Simulation summary

[r2SCAN+rVV10] MgIn3 in Pm-3m, (100) surface: surface energy = 0.65 J/m²
[r2SCAN+D4] AsSe2 in C2, #5, (1 1 -2) surface (remark: may be polar): surface energy = 0.35 J/m²
[DFT-r2SCAN] CuIn5Se4S4 in P-42m, #111, (0 0 1) surface: surface energy = 0.22 J/m²
[DFT-PBEsol] ScB12 in Fm-3m, (110) surface: surface energy = 2.74 J/m²
[DFT-r2SCAN] Mg2Si5N8 in P21, #4, (0 0 1) surface: surface energy = 2.02 J/m²
[DFT-r2SCAN] HfZn2Al in P4/mmm, (221) surface: surface energy = 1.96 J/m²
[DFT-PBEsol] Zr3ZnN in Cmcm, #63, (1 3 0) surface: surface energy = 1.89 J/m²
[r2SCAN+rVV10] C2SO4F4 in P21/c, #14, (1 0 0) surface: surface energy = 0.08 J/m²
[DFT-r2SCAN] Ta6Ga5 in P63/mmc, #194, (11-20) surface: surface energy = 2.20 J/m²
[DFT-r2SCAN] NaAg7Cr8Hf8S32 in Fmm2, #42, (0 0 1) surface: surface energy = 0.63 J/m²
[r2SCAN+rVV10] HgZn2S3 in Fdd2, #43, (0 1 0) surface: surface energy = 0.52 J/m²
[DFT-r2SCAN] Zn3P2S8 in I-4m2, #119, (1 1 0) surface: surface energy = 0.17 J/m²
[DFT-r2SCAN] Be2Ge2AsP3 in C2, (100) surface: surface energy = 1.16 J/m²
[DFT-r2SCAN] FeCoAl2 in P4/mmm, #123, (1 0 0) surface: surface energy = 2.14 J/m²
[DFT-r2SCAN] La4O4SeS2 in Amm2, #38, (1 0 0) surface: surface energy = 0.83 J/m²
[DFT-r2SCAN] Fe2CoSi in P4/nmm, #129, (1 1 3) surface: surface energy = 2.45 J/m²
[DFT-r2SCAN] SnSi23 in Pm-3n, #223, (2 1 0) surface: surface energy = 1.02 J/m²
[DFT-r2SCAN] ZrTiZn2 in P4/mmm, #123, (1 0 2) surface: surface energy = 1.97 J/m²
[DFT-r2SCAN] Ag2HgSiSe2S2 in C2, #5, (1 1 0) surface: surface energy = 0.30 J/m²
[DFT-r2SCAN] ScTiP in Pnma, #62, (0 0 1) surface: surface energy = 1.75 J/m²
[r2SCAN+rVV10] Ag16CuZn7Sn8Te8S24 in Cm, (20-1) surface: surface energy = 0.53 J/m²
[DFT-r2SCAN] La3Ti2N6 in I4/mmm, #139, (1 0 7) surface: surface energy = 1.15 J/m²
[r2SCAN+rVV10] K3GdBr6 in C2, #5, (1 1 0) surface: surface energy = 0.20 J/m²
[DFT-r2SCAN] Hf2SnN MAX phase in P63/mmc, (10-10) surface (remark: perhaps lowered by a distortion): surface energy = 1.28 J/m²
[DFT-r2SCAN] PmAu5 in F-43m, #216, (1 1 0) surface: surface energy = 0.99 J/m²
[DFT (LDA)] CaGa5 in P6/mmm, #191, (21-32) surface: surface energy = 0.63 J/m²
[r2SCAN+U+rVV10] Cu2Mg(PO4)2 in P1, #1, (0 0 1) surface: surface energy = 0.72 J/m²
[DFT-r2SCAN] TaMnPt2 in P4/mmm, #123, (1 0 1) surface: surface energy = 2.37 J/m²
[DFT-r2SCAN] TbFe2Al in P-3m1, #164, (01-11) surface: surface energy = 1.57 J/m²
[r2SCAN+rVV10] Ti4CoN2 in C2/m, #12, (0 0 1) surface: surface energy = 1.82 J/m²
[DFT-r2SCAN] Na2Mg2O3 in P21/c, #14, (2 0 -3) surface: surface energy = 1.04 J/m²
[DFT-r2SCAN] Ag2P3O9 in P63/mcm, #193, (10-12) surface: surface energy = 0.39 J/m²